Compound, Symmetry, Functional, Result
RhY4Te3, "P2/c, no. 13", r²SCAN+rVV10, states at Fermi level with spin-orbit coupling 0.56 per eV per atom
LiCoSO5H, "P21/c, no. 14", r²SCAN+U, bulk over shear modulus 1.75; longitudinal sound speed 5.62 km/s; transverse sound speed 3.20 km/s; mean sound speed 3.56 km/s; Debye temperature 492 K; minimum lattice thermal conductivity 1.4 W/(m K)